crystal  symmetry  method  result
Ni3RuGa4  P4/mmm  DFT-r2SCAN  mean atoms-in-molecules (AIM) charge on Ni -0.32 e; mean atoms-in-molecules (AIM) charge on Ru -0.66 e; mean atoms-in-molecules (AIM) charge on Ga 0.40 e
Ca2GeS4  #40  DFT-r2SCAN  mean atoms-in-molecules (AIM) charge on Ca 1.56 e; mean atoms-in-molecules (AIM) charge on Ge 1.41 e; mean atoms-in-molecules (AIM) charge on S -1.13 e
RhBiTeO6  #163  DFT-r2SCAN  mean atoms-in-molecules (AIM) charge on Bi 2.13 e; mean atoms-in-molecules (AIM) charge on Rh 1.42 e; mean atoms-in-molecules (AIM) charge on Te 3.33 e; mean atoms-in-molecules (AIM) charge on O -1.15 e
La2Pd2SnP  P-6m2  DFT-r2SCAN  mean atoms-in-molecules (AIM) charge on La 1.64 e; mean atoms-in-molecules (AIM) charge on Pd -0.83 e; mean atoms-in-molecules (AIM) charge on Sn -0.50 e; mean atoms-in-molecules (AIM) charge on P -1.13 e
Al3MoTi2  #65  DFT-r2SCAN  mean atoms-in-molecules (AIM) charge on Ti 0.96 e; mean atoms-in-molecules (AIM) charge on Mo -1.34 e; mean atoms-in-molecules (AIM) charge on Al -0.19 e
Hf2Fe2Ca3SiO12  #142  r²SCAN+U  mean atoms-in-molecules (AIM) charge on Ca 1.62 e; mean atoms-in-molecules (AIM) charge on Fe 1.82 e; mean atoms-in-molecules (AIM) charge on Hf 2.72 e; mean atoms-in-molecules (AIM) charge on Si 3.31 e; mean atoms-in-molecules (AIM) charge on O -1.44 e
chromium tetrafluoride  #14  r²SCAN+U+rVV10  mean atoms-in-molecules (AIM) charge on Cr 2.33 e; mean atoms-in-molecules (AIM) charge on F -0.58 e
Zn10Pd2Ca  #69  DFT-r2SCAN  mean atoms-in-molecules (AIM) charge on Ca 1.40 e; mean atoms-in-molecules (AIM) charge on Pd -0.69 e; mean atoms-in-molecules (AIM) charge on Zn 0.00 e
PtTa2C  #166  DFT-r2SCAN  mean atoms-in-molecules (AIM) charge on Ta 1.62 e; mean atoms-in-molecules (AIM) charge on Pt -1.19 e; mean atoms-in-molecules (AIM) charge on C -2.05 e
Pd7ZrGe2  #139  DFT-r2SCAN  mean atoms-in-molecules (AIM) charge on Zr 1.84 e; mean atoms-in-molecules (AIM) charge on Pd -0.40 e; mean atoms-in-molecules (AIM) charge on Ge 0.46 e
Sn4NiBa3  #59  DFT-r2SCAN  mean atoms-in-molecules (AIM) charge on Ba 1.17 e; mean atoms-in-molecules (AIM) charge on Ni -0.64 e; mean atoms-in-molecules (AIM) charge on Sn -0.72 e
Zr3Pd3Zn2  P63/mcm  DFT-r2SCAN  mean atoms-in-molecules (AIM) charge on Zr 1.40 e; mean atoms-in-molecules (AIM) charge on Pd -1.49 e; mean atoms-in-molecules (AIM) charge on Zn 0.13 e
ZnMgS2  #115  DFT-r2SCAN  mean atoms-in-molecules (AIM) charge on Mg 1.67 e; mean atoms-in-molecules (AIM) charge on Zn 0.97 e; mean atoms-in-molecules (AIM) charge on S -1.32 e
La4Ag2In5  P2/m  DFT-r2SCAN  mean atoms-in-molecules (AIM) charge on La 1.27 e; mean atoms-in-molecules (AIM) charge on Ag -0.87 e; mean atoms-in-molecules (AIM) charge on In -0.67 e
four-layer hexagonal barium ruthenate  -  DFT-r2SCAN  mean atoms-in-molecules (AIM) charge on Ba 1.62 e; mean atoms-in-molecules (AIM) charge on Ru 1.75 e; mean atoms-in-molecules (AIM) charge on O -1.13 e
C7H8CuIN2O2  #2  r²SCAN+rVV10  mean atoms-in-molecules (AIM) charge on N -1.30 e; mean atoms-in-molecules (AIM) charge on H 0.17 e; mean atoms-in-molecules (AIM) charge on Cu 0.45 e; mean atoms-in-molecules (AIM) charge on C 0.52 e; mean atoms-in-molecules (AIM) charge on O -1.20 e; mean atoms-in-molecules (AIM) charge on I -0.45 e